## TaMnCoAl (No. 216)
DFT (r2SCAN) results
ρ_calc: 10.42 g cm⁻³
cohesive energy: 5.19 eV per atom

## Cs2Ni3S4 (No. 69)
DFT (PBE) results
ρ_calc: 4.08 g cm⁻³
signed distance to the hull of all other phases (positive above): -125 meV per atom
cohesive energy: 3.86 eV per atom

## TlHoF4 (Cmcm)
DFT (r2SCAN) results
ρ_calc: 6.20 g cm⁻³
signed distance to the hull of all other phases (positive above): 85 meV per atom

## Ga2(NH2)F5 (No. 5)
r2SCAN+rVV10 results
ρ_calc: 4.33 g cm⁻³
signed distance to the hull of all other phases (positive above): 14 meV per atom
cohesive energy: 4.14 eV per atom

## Ag2La2Ti3O10 (I4/mmm)
DFT (r2SCAN) results
ρ_calc: 6.24 g cm⁻³
signed distance to the hull of all other phases (positive above): 38 meV per atom
cohesive energy: 6.23 eV per atom

## boron oxyfluoride (No. 84)
r2SCAN+rVV10 results
ρ_calc: 2.91 g cm⁻³
signed distance to the hull of all other phases (positive above): 23 meV per atom
cohesive energy: 6.10 eV per atom

## Rb2PtAs2 (No. 14)
DFT (r2SCAN) results
ρ_calc: 4.32 g cm⁻³
cohesive energy: 3.07 eV per atom
density of states at the Fermi energy: 0.525 per eV per atom

## Lu2Ag2Al (P4/mbm)
DFT (r2SCAN) results
ρ_calc: 9.12 g cm⁻³
signed distance to the hull of all other phases (positive above): 88 meV per atom
cohesive energy: 3.89 eV per atom
density of states at the Fermi energy: 0.66 per eV per atom